Computed values

Calculations on the splitting of adsorbed CN into adsorbed carbon and nitrogen atoms on the (111) surface of rhodium already carrying 6.0 nitrogen atoms per square nanometer (1.01 nm² surface supercell) with rev-vdW-DF2 (remark: the layer has a lower arrangement that the search missed) yield a C-N distance in the transition state (breaking bond) of 1.90 Å, a magnitude of the transition state's imaginary frequency (rigid slab) of 542 cm-1, a net Bader charge on the adsorbate in the transition state of -0.79 e and a zero-point correction to the forward barrier of -0.05 eV. With rev-vdW-DF2, we obtain for the reaction CNH* → NH* + C* on Si-terminated ZrSi2(021) (axes c < a < b) a C-N distance in the transition state (breaking bond) of 1.89 Å, a magnitude of the transition state's imaginary frequency (rigid slab) of 403 cm-1, a net Bader charge on the adsorbate in the transition state of -2.70 e and a zero-point correction to the forward barrier of -0.06 eV. Calculations on the reaction CH3C(CH2)(CH3)N* → CH3C(CH2)CH3* + N* on Si-terminated tetragonal WSi2(112) with rev-vdW-DF2 yield a C-N distance in the transition state (breaking bond) of 2.64 Å, a magnitude of the transition state's imaginary frequency (rigid slab) of 31 cm-1, a net Bader charge on the adsorbate in the transition state of -2.05 e and a zero-point correction to the forward barrier of -0.08 eV. Calculations on the dissociation of adsorbed CH3N into adsorbed CH3 and N on Ni(111) with rev-vdW-DF2 yield a C-N distance in the transition state (breaking bond) of 1.99 Å, a magnitude of the transition state's imaginary frequency (rigid slab) of 424 cm-1, a net Bader charge on the adsorbate in the transition state of -0.68 e and a zero-point correction to the forward barrier of -0.10 eV. With rev-vdW-DF2, we obtain for the elementary step CNH* → NH* + C* on NiAl(110) with mixed Al/Ni termination a C-N distance in the transition state (breaking bond) of 1.88 Å, a magnitude of the transition state's imaginary frequency (rigid slab) of 398 cm-1, a net Bader charge on the adsorbate in the transition state of -2.38 e and a zero-point correction to the forward barrier of -0.05 eV. With rev-vdW-DF2, we obtain for the reaction CH2NH2* → CH2* + NH2* on Si-terminated tetragonal MoSi2(112) a C-N distance in the transition state (breaking bond) of 2.04 Å, a magnitude of the transition state's imaginary frequency (rigid slab) of 538 cm-1, a net Bader charge on the adsorbate in the transition state of -1.06 e and a zero-point correction to the forward barrier of -0.10 eV. Calculations on CHNH* decomposition to CH* and NH* over the N-terminated (10-11) facet of epsilon-TaN with rev-vdW-DF2 yield a C-N distance in the transition state (breaking bond) of 2.22 Å, a magnitude of the transition state's imaginary frequency (rigid slab) of 367 cm-1, a net Bader charge on the adsorbate in the transition state of -1.64 e and a zero-point correction to the forward barrier of -0.11 eV. With rev-vdW-DF2, we obtain for the surface reaction CNH2_ads → NH2_ads + C_ads over Ru(10-15) a C-N distance in the transition state (breaking bond) of 2.13 Å, a magnitude of the transition state's imaginary frequency (rigid slab) of 351 cm-1, a net Bader charge on the adsorbate in the transition state of -0.75 e and a zero-point correction to the forward barrier of -0.09 eV. Calculations on the cleavage of adsorbed CH2N into adsorbed CH2 and one N adatom on the Si-terminated (021) face of TiSi2 in the C49 structure (lattice constants ordered a < c < b) with rev-vdW-DF2 yield a C-N distance in the transition state (breaking bond) of 2.06 Å, a magnitude of the transition state's imaginary frequency (rigid slab) of 360 cm-1, a net Bader charge on the adsorbate in the transition state of -2.17 e and a zero-point correction to the forward barrier of -0.08 eV. With rev-vdW-DF2, we obtain for CH2NH2(ads) → CH2(ads) + NH2(ads) on TiSi(210) (Si termination, cell axes b < c < a) a C-N distance in the transition state (breaking bond) of 2.12 Å, a magnitude of the transition state's imaginary frequency (rigid slab) of 338 cm-1, a net Bader charge on the adsorbate in the transition state of -1.13 e and a zero-point correction to the forward barrier of -0.15 eV. Calculations on the elementary step CNH2* → NH2* + C* on TiN(100) with mixed N/Ti termination with rev-vdW-DF2 yield a C-N distance in the transition state (breaking bond) of 2.21 Å, a magnitude of the transition state's imaginary frequency (rigid slab) of 237 cm-1, a net Bader charge on the adsorbate in the transition state of -0.33 e and a zero-point correction to the forward barrier of -0.12 eV. Calculations on the elementary step CNH2* → NH2* + C* on CoAl(110) with mixed Al/Co termination with rev-vdW-DF2 yield a C-N distance in the transition state (breaking bond) of 2.27 Å, a magnitude of the transition state's imaginary frequency (rigid slab) of 186 cm-1, a net Bader charge on the adsorbate in the transition state of -1.50 e and a zero-point correction to the forward barrier of -0.08 eV.